DFT results

At the PBE level, MoTaW2 (P4/mmm) (on the lattice of TiTaW2) shows a density of states N(E) averaged over approximately EF ± 0.2 eV of 0.376 states/eV per atom and an avg. Fermi velocity vF of 7.904 10⁵ m/s.
According to r2SCAN, carobbiite (FK) ((001) in-plane biaxial strain of +1.5%) has a computed energy band gap of 6.76 eV. When unstrained FK (rock-salt, Fm-3m) is measured, the band gap is 11.0 eV (approximate).
According to PBE+D4, InNaO2 (R-3m) has an average volume per atom of 12.6 A^3/atom.
According to rSCAN, hexagonal Li3P (P6_3/mmc) has a conduction-band effective mass of 0.30 m0.